First-principles data

## gas-phase dissociative ionization e⁻ + Rh(allyl)(CO)2 → Rh(allyl)(CO) + CO⁺ + 2 e⁻
CCSD(T)//ωB97X-D3(BJ) results
remark: not checked against measurements
thermochemical threshold at 0 K: 15.90 eV

## the gas-phase dissociative electron attachment e⁻ + Sc(tBu)Cl2 → Sc(tBu)Cl⁻ (rearranged) + Cl
CCSD(T)//ωB97X-D3(BJ) results
remark: not checked against measurements; spin-contaminated
thermochemical threshold at 0 K: 4.39 eV

## gas-phase dissociative electron attachment e⁻ + Mg(tBu)2 → Mg(tBu) + tBu⁻
r²SCAN-D4//ωB97X-D3(BJ) results
remark: not checked against measurements
thermochemical threshold at 0 K: 1.80 eV

## gas-phase ion-pair formation e⁻ + SbH2(SMe) → SbH2⁻ + SMe⁺ (rearranged) + e⁻
B2GP-PLYP-D3(BJ)//ωB97X-D3(BJ) results
remark: not checked against measurements
thermochemical threshold at 0 K: 9.00 eV

## gas-phase dissociative electron attachment e⁻ + Te(OiPr)2 → Te(OiPr)⁻ + OiPr
ωB97M-V//ωB97X-D3(BJ) results
remark: not checked against measurements
thermochemical threshold at 0 K: 0.54 eV

## gas-phase dissociative electron attachment e⁻ + BCl2(OSiMe3) → BCl2 + OSiMe3⁻
CCSD(T)//ωB97X-D3(BJ) results
remark: not checked against measurements
thermochemical threshold at 0 K: 3.51 eV

## gas-phase ion-pair formation e⁻ + Ti(NMe2)3(OSiH3) → Ti(NMe2)3⁺ + SiH3O⁻ + e⁻
B2GP-PLYP-D3(BJ)//ωB97X-D3(BJ) results
remark: not checked against measurements
thermochemical threshold at 0 K: 7.77 eV

## gas-phase dissociative ionization e⁻ + MoCl4(thf)2 → MoCl3(thf)2 + Cl⁺ + 2 e⁻, thf: tetrahydrofuran
B2GP-PLYP-D3(BJ)//ωB97X-D3(BJ) results
remark: not checked against measurements
thermochemical threshold at 0 K: 15.92 eV

## dissociative electron ionisation of an isolated ZrCl₄(C₂H₄) molecule into ZrCl₄⁺, neutral C₂H₄ and 2 outgoing electrons
CCSD(T)//ωB97X-D3(BJ) results
remark: not checked against measurements
thermochemical threshold at 0 K: 11.58 eV

## gas-phase dissociative ionization e⁻ + GaMe2(hmds) → GaMe(hmds) + CH3⁺ + 2 e⁻, hmds: bis(trimethylsilyl)amido
PBE0-D3(BJ)//ωB97X-D3(BJ) results
remark: not checked against measurements
thermochemical threshold at 0 K: 13.12 eV

## gas-phase dissociative ionization e⁻ + CrCp(CO)2(NO) → CrCp(CO)(NO) + CO⁺ + 2 e⁻
r²SCAN-D4//ωB97X-D3(BJ) results
remark: not checked against measurements; the double hybrid and the other functionals disagree
thermochemical threshold at 0 K: 15.90 eV

## gas-phase dissociative ionization e⁻ + Ti(NH2)2(NMe2)2 → Ti(NH2)2(NMe2) + NMe2⁺ (rearranged) + 2 e⁻
PBE0-D3(BJ)//ωB97X-D3(BJ) results
remark: not checked against measurements
thermochemical threshold at 0 K: 8.99 eV

## the gas-phase dissociative electron attachment e⁻ + TiCp(OMe) → TiCp⁻ + OCH3
CCSD(T)//ωB97X-D3(BJ) results
remark: not checked against measurements; a ground state's spin is unsure
thermochemical threshold at 0 K: 4.60 eV

## gas-phase dissociative electron attachment e⁻ + IrCp(PH3) → Ir(PH3)⁻ + Cp
CCSD(T)//ωB97X-D3(BJ) results
remark: not checked against measurements; a ground state's spin is unsure
thermochemical threshold at 0 K: 2.57 eV

## electron-induced heterolytic dissociation Co(CF₃)(CO)₄ → Co(CF₃)(CO)₃⁻ + CO⁺ in the gas phase
PBE0-D3(BJ)//ωB97X-D3(BJ) results
remark: not checked against measurements; the double hybrid and the other functionals disagree
thermochemical threshold at 0 K: 13.02 eV

## gas-phase ion-pair formation e⁻ + Ti(GeH3)(NMe2)3 → Ti(NMe2)3⁺ + GeH3⁻ + e⁻
B2GP-PLYP-D3(BJ)//ωB97X-D3(BJ) results
remark: not checked against measurements
thermochemical threshold at 0 K: 6.61 eV

## the gas-phase dissociative ionization e⁻ + P(NEt2)2(OH) → P(NEt2)(OH)⁺ + NEt2 + 2 e⁻
ωB97M-V//ωB97X-D3(BJ) results
remark: not checked against measurements
thermochemical threshold at 0 K: 8.76 eV

## the gas-phase dissociative electron attachment e⁻ + MgCp(NCO) → MgCp⁻ + NCO
CCSD(T)//ωB97X-D3(BJ) results
remark: not checked against measurements
thermochemical threshold at 0 K: 3.99 eV

## gas-phase dissociative ionization e⁻ + Mo(NtBu)Br → Mo(NtBu) + Br⁺ + 2 e⁻
CCSD(T)//ωB97X-D3(BJ) results
remark: not checked against measurements; some of this molecule's thresholds have a large triples correction; a ground state's spin is unsure; spin-contaminated
thermochemical threshold at 0 K: 16.02 eV

## gas-phase DEA channel Ga(SiCl₃)Cl₂ + e⁻ → GaCl₂ + SiCl₃⁻
CCSD(T)//ωB97X-D3(BJ) results
remark: not checked against measurements
thermochemical threshold at 0 K: 0.01 eV

## gas-phase ion-pair formation e⁻ + WOCl₄(py) → WCl₄(py)⁺ + O⁻ + e⁻, py: pyridine
PBE0-D3(BJ)//ωB97X-D3(BJ) results
remark: not checked against measurements
thermochemical threshold at 0 K: 11.49 eV

## gas-phase dissociative ionization e⁻ + BBr3(NHMe2) → BBr2(NHMe2)⁺ + Br + 2 e⁻
PBE0-D3(BJ)//ωB97X-D3(BJ) results
remark: not checked against measurements
thermochemical threshold at 0 K: 9.45 eV

## the gas-phase dissociative ionization e⁻ + NbCl5(NMe3) → NbCl5⁺ + NMe3 + 2 e⁻
B2GP-PLYP-D3(BJ)//ωB97X-D3(BJ) results
remark: not checked against measurements
thermochemical threshold at 0 K: 11.21 eV

## the gas-phase dissociative ionization e⁻ + Co(vtms)(CO)(NO) → Co(CO)(NO) + SiMe3(vinyl)⁺ + 2 e⁻, vtms: vinyltrimethylsilane
B2GP-PLYP-D3(BJ)//ωB97X-D3(BJ) results
remark: not checked against measurements
thermochemical threshold at 0 K: 10.65 eV